Relaxed structures from a DFT study of the reaction Nb(Cp)* → Nb(cyclo[CCHCHCHCH])* + H* on Si-terminated NbSi2(10-12) precovered with 15.6 Si per nm²

They can include metastable forms and reference structures, such as a clean host or a free molecule. Learned potentials proposed many of the starting structures, and made any amorphous part.

A slab (Nb27Si84), relaxed in rev-vdW-DF2 with the first 45 atoms held:
111
Lattice="14.3393 0 0 -4.658 10.7008 0 0 0 27.5" pbc="T T F"
Si 10.837 1.617 6
Si 6.56 2.243 6.037
Si -0.275 5.184 6
Si 9.787 5.81 6.037
Si 2.952 8.751 6
Si -1.325 9.377 6.037
Si 13.782 0.504 6.487
Si 2.67 4.071 6.487
Si 5.897 7.638 6.487
Nb 8.364 0.541 6.881
Si 4.105 1.081 6.863
Nb 11.592 4.108 6.881
Si 7.332 4.648 6.863
Nb 0.479 7.674 6.881
Si 10.559 8.215 6.863
Nb 0.284 2.986 7.313
Nb 3.511 6.553 7.313
Nb 6.738 10.12 7.313
Nb 1.702 0.082 7.744
Nb 4.929 3.648 7.744
Nb 8.156 7.215 7.744
Si 9.119 3.031 7.763
Si -1.993 6.598 7.763
Si 1.234 10.165 7.763
Si 12.238 1.901 8.138
Si 1.126 5.468 8.138
Si 4.353 9.035 8.138
Si 6.803 2.023 8.588
Si 2.526 2.649 8.626
Si 10.03 5.59 8.588
Si 5.754 6.216 8.626
Si -1.082 9.157 8.588
Si 8.981 9.783 8.626
Si 9.748 0.911 9.076
Si -1.364 4.478 9.076
Si 1.863 8.045 9.076
Nb 4.331 0.947 9.47
Si 0.071 1.487 9.451
Nb 7.558 4.514 9.47
Si 3.298 5.054 9.451
Nb 10.785 8.081 9.47
Si 6.526 8.621 9.451
Nb 10.59 3.393 9.901
Nb -0.523 6.96 9.901
Nb 2.704 10.526 9.901
Nb 11.997 0.492 10.335
Si 5.1 3.442 10.301
Nb 0.888 4.058 10.302
Nb 4.105 7.643 10.344
Si -2.813 10.537 10.327
Si 8.33 7.035 10.359
Si 8.216 2.26 10.72
Si 11.466 5.861 10.7
Si 0.314 9.409 10.701
Si 2.668 2.381 11.121
Si 5.999 6.005 11.139
Si 12.858 3.061 11.152
Si 1.717 6.631 11.162
Si 9.225 9.531 11.183
Si 4.915 10.176 11.294
Si 5.801 1.284 11.602
Si 8.988 4.936 11.625
Si -2.16 8.397 11.679
Nb 6.77 8.479 12.05
Nb 0.298 1.361 12.132
Si 10.41 1.914 12.072
Nb 3.577 4.99 12.135
Si -0.721 5.468 12.093
Si 2.524 9.027 12.12
Nb 3.344 0.229 12.418
Nb 6.561 3.749 12.447
Nb 9.796 7.36 12.645
Nb 11.216 4.413 12.835
Si 12.162 0.303 12.922
Si 4.214 2.633 12.919
Si 1.086 4.033 12.871
Nb 0.065 7.996 12.92
Si 4.391 7.444 12.967
Nb 7.933 0.891 13.167
Si 7.377 6.171 13.287
Si -3.565 9.809 13.28
Si 8.883 3.311 13.495
Si 0.968 10.353 13.53
Si 12.943 2.681 13.685
Si 2.103 6.571 13.729
Si -2.128 6.714 13.775
Si 5.477 10.582 14.112
Si 8.276 8.882 14.183
Si 5.377 4.922 14.476
Si 1.058 2.48 14.629
Si 6.075 2.44 14.717
Si 2.975 4.232 14.714
Si 5.95 8.338 14.746
Si 13.918 0.296 14.859
Si 3.741 1.731 15.031
Si -1.556 10.138 14.983
Si 8.886 6.375 15.246
Si 12.211 4.355 15.327
Si 3.578 7.875 15.325
Si 9.893 4.205 15.401
Si 0.251 6.849 15.394
Si 2.614 10.042 15.358
Si 9.559 1.823 15.481
Si 10.822 7.671 15.499
Si 0.428 9.134 15.643
Si 6.581 6.426 16.015
Si -0.814 2.381 16.147
Si 7.466 1.451 16.334
Si 2.348 6.01 16.265
Si -3.47 9.894 16.343
Si -1.746 6.314 16.567
